Simulation summary

LAK on r2SCAN geometries predicts that an O atom (bonded to 2 In and 1 Ga; 3.22 Å from the defect) at an O vacancy (charge 0; the missing O was bonded to 2 In and 1 Ga; nearest metals Ga at 1.7 Å, In at 1.9 Å, In at 2.7 Å, In at 3.5 Å and In at 3.6 Å) in InGaZnO4 (amorphous) (remark: such values missed their lab check; a learned potential made the glass) has a ¹⁷O QCC (C_Q) of 5.09 MHz.